{"compound": "monoclinic KScSi2O6", "space_group": "#15", "method": "Boltzmann equation in the hybrid HSE06", "relative coherence contribution to the lattice thermal conductivity at room temperature (BTE, HSE06) [%]": 6.00, "HSE06 Boltzmann-transport lattice thermal conductivity anisotropy (highest/lowest direction) at room temperature": 1.53, "smallest principal value of the HSE06 BTE lattice thermal conductivity tensor at room temperature [W/(m K)]": 6.04, "average fractional linewidth Γ/ω at room temperature from the HSE06 phonon BTE [%]": 1.20, "average lattice thermal conductivity at room temperature (HSE06) [W/(m K)]": 7.31}
{"compound": "Ca2Ru3O8", "space_group": "C2/m", "method": "Boltzmann equation in the hybrid HSE06", "relative coherence contribution to the lattice thermal conductivity at room temperature (BTE, HSE06) [%]": 2.74, "average fractional linewidth Γ/ω at room temperature from the HSE06 phonon BTE [%]": 1.12}
{"compound": "orthorhombic Mg3MoN4 (magnesium molybdenum nitride)", "space_group": "#31", "method": "Boltzmann equation in the hybrid HSE06", "relative coherence contribution to the lattice thermal conductivity at room temperature (BTE, HSE06) [%]": 0.74, "HSE06 Boltzmann-transport lattice thermal conductivity anisotropy (highest/lowest direction) at room temperature": 1.26, "phonon thermal conductivity κ_ph at room temperature in the direction of poorest heat conduction, calculated with HSE06 [W/(m K)]": 33.09, "average fractional linewidth Γ/ω at room temperature from the HSE06 phonon BTE [%]": 0.67, "HSE06-BTE ⟨κ_l⟩ at room temperature [W/(m K)]": 38.28}
{"compound": "tetragonal Ga2SnTe (gallium tin telluride)", "space_group": "#122", "method": "Boltzmann equation in the hybrid HSE06", "relative coherence contribution to the lattice thermal conductivity at room temperature (BTE, HSE06) [%]": 2.00, "HSE06 Boltzmann-transport lattice thermal conductivity anisotropy (highest/lowest direction) at room temperature": 1.14, "smallest principal value of the HSE06 BTE lattice thermal conductivity tensor at room temperature [W/(m K)]": 7.67, "average fractional linewidth Γ/ω at room temperature from the HSE06 phonon BTE [%]": 1.20, "average lattice thermal conductivity at room temperature (HSE06) [W/(m K)]": 8.4}
{"compound": "tetragonal AgHg2AlS4 (silver mercury aluminum sulfide)", "space_group": "#121", "method": "Boltzmann equation in the hybrid HSE06", "relative coherence contribution to the lattice thermal conductivity at room temperature (BTE, HSE06) [%]": 15.63, "HSE06 Boltzmann-transport lattice thermal conductivity anisotropy (highest/lowest direction) at room temperature": 1.24, "smallest principal value of the HSE06 BTE lattice thermal conductivity tensor at room temperature [W/(m K)]": 0.71, "average fractional linewidth Γ/ω at room temperature from the HSE06 phonon BTE [%]": 5.45, "HSE06-BTE ⟨κ_l⟩ at room temperature [W/(m K)]": 0.82, "κ_l,avg (HSE06, T = 300 K, grain size 20 nm) [W/(m K)]": 0.416}
{"compound": "VOF2", "space_group": "Cc", "method": "Boltzmann equation in the hybrid HSE06", "relative coherence contribution to the lattice thermal conductivity at room temperature (BTE, HSE06) [%]": 6.47, "HSE06 average phonon linewidth-to-frequency ratio at room temperature [%]": 2.2}
{"compound": "BaNb2O6", "space_group": "Pbam", "method": "Boltzmann equation in the hybrid HSE06", "relative coherence contribution to the lattice thermal conductivity at room temperature (BTE, HSE06) [%]": 21.32, "HSE06 Boltzmann-transport lattice thermal conductivity anisotropy (highest/lowest direction) at room temperature": 4.07, "smallest principal value of the HSE06 BTE lattice thermal conductivity tensor at room temperature [W/(m K)]": 1.55, "average fractional linewidth Γ/ω at room temperature from the HSE06 phonon BTE [%]": 4.48, "HSE06-BTE ⟨κ_l⟩ at room temperature [W/(m K)]": 3.19, "κ_l,avg (HSE06, T = 300 K, grain size 20 nm) [W/(m K)]": 2.58}
{"compound": "rhombohedral Sc6MoO12 (scandium molybdenum oxide)", "space_group": "#148", "method": "Boltzmann equation in the hybrid HSE06", "relative coherence contribution to the lattice thermal conductivity at room temperature (BTE, HSE06) [%]": 22.04, "HSE06 Boltzmann-transport lattice thermal conductivity anisotropy (highest/lowest direction) at room temperature": 1.41, "smallest principal value of the HSE06 BTE lattice thermal conductivity tensor at room temperature [W/(m K)]": 3.87, "HSE06 average phonon linewidth-to-frequency ratio at room temperature [%]": 3.9, "HSE06-BTE ⟨κ_l⟩ at room temperature [W/(m K)]": 4.40}
{"compound": "monoclinic Ca2FeNbO6 (calcium iron niobium oxide)", "space_group": "#14", "method": "Boltzmann equation in the hybrid HSE06", "relative coherence contribution to the lattice thermal conductivity at room temperature (BTE, HSE06) [%]": 16.71, "average fractional linewidth Γ/ω at room temperature from the HSE06 phonon BTE [%]": 2.76}
{"compound": "orthorhombic CaSi2O5", "space_group": "#55", "method": "Boltzmann equation in the hybrid HSE06", "relative coherence contribution to the lattice thermal conductivity at room temperature (BTE, HSE06) [%]": 4.90, "HSE06 Boltzmann-transport lattice thermal conductivity anisotropy (highest/lowest direction) at room temperature": 1.60, "smallest principal value of the HSE06 BTE lattice thermal conductivity tensor at room temperature [W/(m K)]": 11.96, "average fractional linewidth Γ/ω at room temperature from the HSE06 phonon BTE [%]": 0.96, "average lattice thermal conductivity at room temperature (HSE06) [W/(m K)]": 15.27}
{"compound": "rhombohedral KPrTe2 (potassium praseodymium telluride)", "space_group": "#166", "method": "Boltzmann equation in the hybrid HSE06", "relative coherence contribution to the lattice thermal conductivity at room temperature (BTE, HSE06) [%]": 3.67, "HSE06 Boltzmann-transport lattice thermal conductivity anisotropy (highest/lowest direction) at room temperature": 2.21, "smallest principal value of the HSE06 BTE lattice thermal conductivity tensor at room temperature [W/(m K)]": 1.23, "average fractional linewidth Γ/ω at room temperature from the HSE06 phonon BTE [%]": 1.78, "average lattice thermal conductivity at room temperature (HSE06) [W/(m K)]": 2.22}
{"compound": "La3AlO6", "space_group": "Cmc21", "method": "Boltzmann equation in the hybrid HSE06", "relative coherence contribution to the lattice thermal conductivity at room temperature (BTE, HSE06) [%]": 15.07, "HSE06 Boltzmann-transport lattice thermal conductivity anisotropy (highest/lowest direction) at room temperature": 2.02, "phonon thermal conductivity κ_ph at room temperature in the direction of poorest heat conduction, calculated with HSE06 [W/(m K)]": 1.84, "average fractional linewidth Γ/ω at room temperature from the HSE06 phonon BTE [%]": 2.77, "HSE06-BTE ⟨κ_l⟩ at room temperature [W/(m K)]": 2.68}